First-principles data

A surface Hf atom (bonded to 6 O, and to F of the adsorbate; 1.6 Å below the adsorbate-free surface's top heavy atom; one of 2 alike) beside intact adsorbed HfF4 on hydroxylated monoclinic HfO2(-111) surface (2.3 terminal OH/nm², 2.3 bridging OH/nm²) (coverage 0.76 per nm²) was studied in r2SCAN ΔSCF on r2SCAN+rVV10 geometries (remark: its lab check passed, but had no case like this; its calibration, in a metal, may not carry over; less sure for a transition metal in a compound), where its core-level Hf 4f7/2 binding energy (from the vacuum level of the adsorbate-free surface, calibrated to one measured line) equals 21.58 eV.